Simulation summary

According to r2SCAN meta-GGA, a Ga atom (neighbours O at 1.85, 1.85 and 1.88 Å; nearest metal Zn at 2.79 Å; 1.74 Å from the defect) with the most spin in its sphere at an O vacancy (charge +1; the missing O was bonded to 1 Ga and 2 Zn; nearest metals Zn at 1.7 Å, Ga at 1.7 Å, Zn at 2.3 Å, Zn at 2.6 Å and Ga at 3.3 Å) in a-InGaZnO (In:Ga:Zn = 1:3:6) (remark: not checked against measurements; a learned potential made the glass; this method's Ga and In couplings were 30 to 70% too small in two measured radicals; the isotropic part lacks core polarization; this form is never the stable one in HSE06) has a ⁶⁹Ga isotropic HFC constant of 1465 MHz, a principal ⁶⁹Ga hyperfine coupling constant of smallest magnitude of 1399 MHz, an intermediate-magnitude principal value of the ⁶⁹Ga hyperfine tensor of 1400 MHz and a ⁶⁹Ga hyperfine principal value (largest in magnitude) of 1596 MHz.
At the HSE06 on r2SCAN geometries level, a Ga atom (neighbours O at 1.84, 1.85, 1.86 and 1.89 Å; nearest metal Zn at 3.18 Å; 4.83 Å from the defect) at an O vacancy (charge +1; the missing O was bonded to 1 Ga and 3 Zn; nearest metals Ga at 1.8 Å, Zn at 2.1 Å, Zn at 2.7 Å, Ga at 2.8 Å and Zn at 3.1 Å) in amorphous Ga-Zn-O with Ga:Zn = 1:1 (remark: not checked against measurements; a learned potential made the glass; this method's Ga and In couplings were 30 to 70% too small in two measured radicals; the isotropic part lacks core polarization; this form is never the stable one in HSE06) shows a ⁶⁹Ga isotropic HFC constant of 81.2 MHz, a principal ⁶⁹Ga hyperfine coupling constant of smallest magnitude of 77.2 MHz, an intermediate-magnitude principal value of the ⁶⁹Ga hyperfine tensor of 77.7 MHz and a ⁶⁹Ga hyperfine principal value (largest in magnitude) of 88.7 MHz.
At the LAK on r2SCAN geometries level, a Ga atom (neighbours O at 1.89, 1.92, 2.02 and 2.04 Å; nearest metal Ga at 3.08 Å; 1.86 Å from the defect) with the most spin in its sphere at an O vacancy (charge +1; the missing O was bonded to 1 In and 2 Ga; nearest metals Ga at 1.9 Å, In at 2.2 Å, Ga at 2.4 Å, Ga at 3.4 Å and Ga at 3.7 Å) in amorphous In-Ga oxide (In:Ga = 1:5) (remark: not checked against measurements; a learned potential made the glass; the isotropic part lacks core polarization; this form is never the stable one in HSE06) shows a ⁶⁹Ga isotropic HFC constant of 2012 MHz, a principal ⁶⁹Ga hyperfine coupling constant of smallest magnitude of 1951 MHz, an intermediate-magnitude principal value of the ⁶⁹Ga hyperfine tensor of 1954 MHz and a ⁶⁹Ga hyperfine principal value (largest in magnitude) of 2132 MHz.
At the LAK on r2SCAN geometries level, a Ga atom (neighbours O at 1.82, 1.83 and 1.83 Å; nearest metal Zn at 2.77 Å; 1.51 Å from the defect) with the most spin in its sphere at an O vacancy (charge +1; the missing O was bonded to 1 Ga and 2 Zn; nearest metals Ga at 1.5 Å, Zn at 1.8 Å, Zn at 2.1 Å, Zn at 3.4 Å and Ga at 3.6 Å) in reduced-density amorphous InGaZnO<sub>4</sub> (ρ = 5.24 g cm⁻³) (remark: not checked against measurements; a learned potential made the glass; the isotropic part lacks core polarization; this form is never the stable one in HSE06) shows a ⁶⁹Ga isotropic HFC constant of 931 MHz, a principal ⁶⁹Ga hyperfine coupling constant of smallest magnitude of 873 MHz, an intermediate-magnitude principal value of the ⁶⁹Ga hyperfine tensor of 875 MHz and a ⁶⁹Ga hyperfine principal value (largest in magnitude) of 1045 MHz.
According to HSE06 on r2SCAN geometries, a Ga atom (neighbours O at 1.78, 1.82, 1.88 and 1.88 Å; nearest metal Ga at 2.98 Å; 4.59 Å from the defect) at an O vacancy (charge +1; the missing O was bonded to 2 Ga and 1 Zn; nearest metals Ga at 1.9 Å, Ga at 1.9 Å, Zn at 2.6 Å, Ga at 3.1 Å and Ga at 3.3 Å) in amorphous Ga-Zn oxide (Ga:Zn = 5:1) (remark: not checked against measurements; a learned potential made the glass; this method's Ga and In couplings were 30 to 70% too small in two measured radicals; the isotropic part lacks core polarization; this form is never the stable one in HSE06) has a ⁶⁹Ga isotropic HFC constant of 54.2 MHz, a principal ⁶⁹Ga hyperfine coupling constant of smallest magnitude of 50.4 MHz, an intermediate-magnitude principal value of the ⁶⁹Ga hyperfine tensor of 51.0 MHz and a ⁶⁹Ga hyperfine principal value (largest in magnitude) of 61.1 MHz.
At the LAK on r2SCAN geometries level, a Ga atom (neighbours O at 1.83, 1.88, 1.93, 1.95 and 2.14 Å; nearest metal Ga at 2.91 Å; 3.73 Å from the defect) at interstitial H (charge 0; as a hydroxyl; nearest metals Ga at 2.2 Å, Ga at 2.6 Å, Ga at 2.7 Å, Ga at 2.7 Å and Ga at 2.7 Å) in amorphous Ga2O3 (remark: not checked against measurements; a learned potential made the glass; the isotropic part lacks core polarization; this form is never the stable one in HSE06) shows a ⁶⁹Ga isotropic HFC constant of -21.5 MHz, a principal ⁶⁹Ga hyperfine coupling constant of smallest magnitude of -21.1 MHz, an intermediate-magnitude principal value of the ⁶⁹Ga hyperfine tensor of -21.2 MHz and a ⁶⁹Ga hyperfine principal value (largest in magnitude) of -22.1 MHz.
At the HSE06 on r2SCAN geometries level, a Ga atom (neighbours O at 1.82, 1.87, 1.90 and 1.90 Å; nearest metal Ga at 2.99 Å; 5.39 Å from the defect) at an O vacancy holding one H (charge 0; as H on metal; the missing O was bonded to 1 In and 3 Ga; nearest metals Ga at 2.1 Å, In at 2.1 Å, Ga at 2.3 Å, Ga at 2.4 Å and Ga at 3.3 Å) in amorphous In-Ga-O with In:Ga = 1:2 (remark: not checked against measurements; a learned potential made the glass; this method's Ga and In couplings were 30 to 70% too small in two measured radicals; the isotropic part lacks core polarization; this form is never the stable one in HSE06) shows a ⁶⁹Ga isotropic HFC constant of 73.5 MHz, a principal ⁶⁹Ga hyperfine coupling constant of smallest magnitude of 70.1 MHz, an intermediate-magnitude principal value of the ⁶⁹Ga hyperfine tensor of 70.3 MHz and a ⁶⁹Ga hyperfine principal value (largest in magnitude) of 80.1 MHz.
At the HSE06 on r2SCAN geometries level, a Ga atom (neighbours O at 1.81, 1.83 and 1.87 Å; nearest metal Ga at 3.12 Å; 1.88 Å from the defect) with the most spin in its sphere at an O vacancy (charge +1; the missing O was bonded to 2 Ga and 1 Zn; nearest metals Ga at 1.9 Å, Zn at 1.9 Å, Ga at 1.9 Å, Ga at 3.1 Å and Ga at 3.3 Å) in a-InGaZnO (In:Ga:Zn = 1:2:1) (remark: not checked against measurements; a learned potential made the glass; the structure isn't a minimum in HSE06; this method's Ga and In couplings were 30 to 70% too small in two measured radicals; the isotropic part lacks core polarization; this form is never the stable one in HSE06) shows a ⁶⁹Ga isotropic HFC constant of 850 MHz, a principal ⁶⁹Ga hyperfine coupling constant of smallest magnitude of 803 MHz, an intermediate-magnitude principal value of the ⁶⁹Ga hyperfine tensor of 803 MHz and a ⁶⁹Ga hyperfine principal value (largest in magnitude) of 944 MHz.